{"formula": "MoVS4", "case": "neutral sulfur-site vacancy (v(S)) (next to 1 Mo and 2 V) in a sheet, supercell size: 36 atoms, reference: pure elements", "xc": "N12", "remark": "doubtful: it includes the strain energy of another functional's geometry", "formation energy [eV]": 1.6}